{"formula": "Al substituted on the Co site at the CoSi2 (fluorite) Σ9 (221)[1-10] symmetric tilt boundary", "case": "solute coverage 2.36 atoms/nm²", "xc": "r²SCAN", "nearest-neighbor Al-Si distance (shortest) [angstrom]": 2.39, "nearest-neighbor Al-Co distance (shortest) [angstrom]": 2.42, "net Bader charge of the Al solute atom [e]": 2.00, "change in grain boundary normal expansion with respect to the clean boundary [angstrom]": 0.11}